{"compound": "Al5RhTi", "space_group": "P4/mmm, No. 123", "system": "neutral point defect V_Al (12-fold site), 28-atom cell, from the pure elements", "method": "hybrid DFT (HSE06)", "remark": "doubtful: it includes the strain energy of another functional's geometry", "energy of formation [eV]": 1.75}
{"compound": "Cu2IrMg3", "space_group": "P-3m1, No. 164", "method": "hybrid DFT (HSE06)", "average DOS within approximately ±0.4 eV of the Fermi level [states/eV per atom]": 0.288}
{"compound": "CuGaLaPd (11-20)", "space_group": "R3m, No. 160", "system": "4.3 Å film", "method": "DFT (PBEsol)", "E_surf [J m-2]": 1.21}
{"compound": "Y6Bi5Te", "space_group": "C2/m", "system": "(010) surface, 19.8 Å film", "method": "HISS", "average DOS within approximately ±0.2 eV of the Fermi level [states/eV per atom]": 0.255}
{"compound": "BCCoZr", "system": "slab cut parallel to the (100) plane, about 10 Å thick (on the ordered crystal's own axes), with Pt for the outermost Co", "method": "hybrid DFT (HSE06)", "calculated E_g [eV]": 0.00}
{"compound": "BiGaSnTe", "space_group": "R3m, No. 160", "system": "ultrathin sheet, 2 layers", "method": "LDA (VWN)", "average DOS within approximately ±0.2 eV of the Fermi level [states/eV per atom]": 0.089}
{"compound": "Br4HK5", "space_group": "I4/mmm, No. 139", "method": "PET-OMat-S+D3(BJ) (machine-learned potential)", "second-order elastic constant C44 [GPa]": 5.15, "Poisson's ratio (Hill)": 0.257, "polycrystalline P-wave velocity [km/s]": 3.163, "polycrystalline transverse sound velocity [km/s]": 1.810, "θ_D from the mean sound velocity [K]": 185.4}
{"compound": "VMo3Ge5Si3", "space_group": "Pm", "system": "neutral Si vacancy (next to 2 Ge, 2 Mo and 2 V), 24-atom cell, from the pure elements", "method": "DFT (r2SCAN)", "energy of formation [eV]": 3.26}
{"compound": "Co3Ni2Pt", "space_group": "C2/m, No. 12", "method": "N12", "average DOS within approximately ±0.2 eV of the Fermi level [states/eV per atom]": 1.219, "spin polarization near the Fermi level [%]": -75.50, "highest spin moment of any atom [Bohr magnetons]": 1.704}
{"compound": "Ga3Pt4SnSr2", "space_group": "P-4m2, No. 115", "system": "point defect Ge_Sn, 1 in 4", "method": "DFT (r2SCAN)", "average DOS within approximately ±0.4 eV of the Fermi level [states/eV per atom]": 0.459}
{"compound": "Co2SnU2 (100)", "space_group": "P4/mbm, No. 127", "system": "3.6 Å film", "method": "DFT (PBEsol)", "total magnetic moment per atom [Bohr magnetons per atom]": 0.84}
{"compound": "LiNb2O8Ta", "space_group": "P-1, No. 2", "method": "DFT (PBEsol)", "static relative permittivity": 33.3}
{"compound": "BiGdPd (110)", "space_group": "F-43m, No. 216", "system": "4.7 Å film", "method": "MS0", "total magnetic moment per atom [Bohr magnetons per atom]": 2.34}
{"compound": "AgPdSi2Sr (100)", "space_group": "I-4m2, No. 119", "system": "6.5 Å film", "method": "vdW-DF3-opt2", "average DOS within approximately ±0.2 eV of the Fermi level [states/eV per atom]": 0.635}
{"compound": "Pd4Cu3Ga2", "space_group": "P-3m1", "system": "(10-10) surface, 7.2 Å film", "method": "PET-OMat-S (machine-learned potential)", "E_surf [J m-2]": 1.40}
{"compound": "Bi3S3Se (010)", "space_group": "P21/m, No. 11", "system": "9.6 Å film", "method": "mBEEF", "electron work function [eV]": 4.29}